Computed values

HSE06 on r2SCAN geometries run on a-InGaZnO₄ obtained at a quenching rate of 3 K ps⁻¹, O atom (bonded to 1 In, 2 Ga and 1 Zn; 3.58 Å from the defect) at an O vacancy (charge 0; the missing O was bonded to 2 Ga and 1 Zn; nearest metals Zn at 1.4 Å, Ga at 1.6 Å, Ga at 2.6 Å, Ga at 3.2 Å and Zn at 3.5 Å) (remark: such values missed their lab check; a learned potential made the glass) finished: ¹⁷O quadrupole coupling constant (C_Q) = 3.86 MHz
r2SCAN+rVV10 run on Mo(110) (clean surface), reaction SiMe3(NEt2) → C7H18NSi* + H* (by C-H scission; SiMe3(NEt2) = (diethylamino)trimethylsilane), 1.12 nm² cell finished: C–H separation at the saddle point for the bond that breaks = 1.50 Å, TS imaginary frequency (lower bound) = 1085 1/cm, zero-point energy correction to the transition-state energy relative to the separated reactants = -0.21 eV
PBEsol run on otherwise H-covered Si(001)-2×1, band of the umbrella of SiH3 bonded to Ge (one mode per cell) at the reacting site after the step SiH3Cl(g) → SiH3* + Cl* (at the two atoms of one dimer (bare Ge and bare Ge)), 2.4 nm² cell (remark: not checked against measurements; the product may have lower forms; rough, from few k-points) finished: IR band intensity per simulation cell (sum over both field directions parallel to the surface) = 140 km/mol
B2GP-PLYP-D3(BJ)//ωB97X-D3(BJ) run on the gas-phase dissociative ionization e⁻ + OsO2 → OsO + O⁺ + 2 e⁻ (remark: not checked against measurements; a ground state's spin is unsure; lacks the spin-orbit correction) finished: 0 K thermochemical limit for the reaction = 20.34 eV
PBEsol ΔSCF on HSE06 geometries run on Al₂SiO₅ layer on the (0001) surface of GaN, mean line of the regular Al atoms inside the amorphous Al2SiO5 in a stack (remark: one small model of the interface) finished: Al 2p CEBE relative to Ev of GaN, calibrated using a single measured line = 73.99 eV
transition-state theory on r2SCAN+rVV10 run on non-crystalline MgSiO₃, reaction Si-O + HF → Si-F + H-O of one molecule with one Si-O bond, at one 1.59 Å bond picked for a low transition state, with the attacked Si bonded to 4 O, and the leaving O to 1 Si and 2 Mg at angles of 90° and 135° to the bond (remark: not checked against measurements; a learned potential made the glass; other bonds change too; may be several orders of magnitude too high; the search is unsure in glasses with a metal; the highest of 2 saddles; the attacked bond doesn't fully break; counted from a lower form of the glass; no tunnelling or back reaction) finished: log₁₀ k_eff (effective rate per bond in s⁻¹, equilibrium with 1 bar gas, 25 °C) = -1.7
r2SCAN+rVV10 run on initially bare bixbyite In2O3(111), after replacing 3.4 O per nm² by 2 F each, reaction O(surface) + 2 HF(g) → 2 F(surface) + H2O(g), 1.78 nm² cell (remark: not checked against measurements; a rebuilt layer, which a real surface needn't reach) finished: mean ΔE_rxn from zero up to this coverage = -1.89 eV, mean differential reaction energy over the coverage step from 1.7 per nm² to this coverage = -1.51 eV
TASK on r2SCAN geometries run on InGaZnO₄ (space group R3m) doped with 3.1×10²¹ cm⁻³ Sb on 25% of the In sites, crystal with Ga and Zn in separate layers, periodic array of neutral dopants, at the undoped r2SCAN lattice, no spin-orbit coupling (remark: not checked against measurements) finished: mean energy of the Sb p level in the conduction band (above the valence band edge) = 6.18 eV, bottom of the Sb p level in the conduction band (above the valence band edge) = 5.12 eV, top of the Sb p level in the conduction band (above the valence band edge) = 7.11 eV, filling of the Sb p level in the conduction band = 0.0 %, share on Sb of the Sb p level in the conduction band = 38 %
r2SCAN run on 4H-SiC (P6₃mc), Oᵢ-Cᵢ pair, 4H polytype, charge +2, Cs symmetry, local vibrational mode: the 2nd highest of 6 found about its light atoms (remark: further local modes may be missing) finished: mode frequency (harmonic) = 1103 1/cm, harmonic frequency with ¹³C substituted for ¹²C at the defect C atom = 1085 1/cm, harmonic LVM frequency with the defect's ¹⁶O replaced by ¹⁸O = 1101 1/cm, harmonic frequency with one ¹²C atom 1.43 Å from the defect's C replaced by ¹³C = 1086 1/cm
r2SCAN run on amorphous In-Ga-Zn-O (In:Ga:Zn = 2:1:1), O atom (bonded to 1 In, 1 Ga and 1 Zn; 2.94 Å from the defect) at an O vacancy (charge 0; the missing O was bonded to 2 In and 2 Zn; nearest metals Zn at 1.6 Å, In at 1.9 Å, In at 2.2 Å, Zn at 2.4 Å and In at 3.5 Å) (remark: such values missed their lab check; a learned potential made the glass) finished: ¹⁷O quadrupole coupling constant (C_Q) = 4.84 MHz, ηQ = 0.39
ωB97M-V/SMD//B3LYP-D4 run on the aqueous cleavage of the Si-O bond of Si(OH)F2-OSiH3 (a cluster model of SiO2) by H3PO4, 3 further explicit waters, etchant at 1 mol/L, associative path (remark: this method missed its lab check) finished: free energy of the pre-reaction complex with respect to the isolated reactants at 25 °C = 10.6 kJ/mol, ΔG of TS1 for Si-O bond formation at 25 °C with respect to the separate reactants = 33.7 kJ/mol, relative Gibbs energy of intermediate 1 (adduct, 25 °C, separated reactants = 0) = 29.0 kJ/mol, ΔG(IM2) relative to isolated reactants (adduct, T = 25 °C) = 47.0 kJ/mol, TS3 free energy vs. free reactants (Si-O bond rupture, 25 °C) = 48.3 kJ/mol, G_rel of the product complex (25 °C, reference: infinitely separated reactants) = 45.4 kJ/mol
LAK on r2SCAN geometries run on amorphous In-Ga oxide (In:Ga = 1:1), O atom (bonded to 1 In and 2 Ga; 2.94 Å from the defect) at an O vacancy holding two H (charge 0; as two H on metals; the missing O was bonded to 1 In and 2 Ga; nearest metals Ga at 1.8 Å, In at 2.1 Å, Ga at 2.9 Å, Ga at 3.0 Å and Ga at 3.3 Å) (remark: such values missed their lab check; a learned potential made the glass; includes a lasting rearrangement of the glass) finished: ¹⁷O quadrupole coupling constant (C_Q) = -3.74 MHz
rev-vdW-DF2 on r2SCAN+rVV10 geometries run on porous OSG low-k dielectric (SiCOH) with Si:CH3 = 3:2 (represented by Si₂₇C₁₈O₄₅H₅₄), reaction Si-CH3 + H2O → Si-OH + CH4 of one molecule with one Si-CH3 bond, at one 1.83 Å bond picked for a low transition state, with the attacked Si bonded to 3 O and 1 C, and the leaving C to 3 H and 1 Si at angles of 110°, 110° and 112° to the bond (remark: barely checked against measurements; the glass is a bond-switching model; probably about 0.2 eV too low, to judge by coupled cluster on molecules) finished: E(TS) − E(free molecule) − E(empty glass) = 1.60 eV, Ea (from the molecule's lowest state next to the bond) = 1.94 eV
RPBE//rev-vdW-DF2 run on reaction Ti(CH3CH(CH3)O)4* → Ti(CH3CH(CH3)O)3(CH3C(CH3)O)* + H* on Si-terminated C49-TiSi2(021) (axes a < c < b) finished: energy of the activated complex relative to the reactant in the gas phase = 2.18 eV
LAK on r2SCAN geometries run on amorphous In-Ga-Zn-O (In:Ga:Zn = 2:2:1), 28 In atoms, defect-free, quenched sample 7 (remark: such values missed their lab check, which had only other elements; a learned potential made the glass) finished: overall mean magnitude of the ¹¹⁵In NMR quadrupolar coupling C_Q = 220 MHz, magnitude of the ¹¹⁵In quadrupole coupling constant C_Q averaged over the 9 atoms with 5 O nearest neighbors = 292 MHz, magnitude of the ¹¹⁵In quadrupole coupling constant C_Q averaged over the 18 atoms with 6 O nearest neighbors = 179 MHz
r2SCAN run on amorphous ternary oxide containing gallium and zinc in a mole ratio of 1 to 2, O atom (bonded to 2 Ga and 1 Zn; 3.40 Å from the defect) at an O vacancy (charge 0; the missing O was bonded to 1 Ga and 2 Zn; nearest metals Ga at 1.5 Å, Zn at 1.6 Å, Zn at 2.0 Å, Ga at 3.1 Å and Zn at 3.6 Å) (remark: not checked against measurements; a learned potential made the glass; with the core hole its sign may differ) finished: initial-state O 1s core-level shift (CLS) from the mean O binding energy in the defect-free film = 0.20 eV, defect-induced initial-state shift in the O 1s binding energy of the same atom = -0.09 eV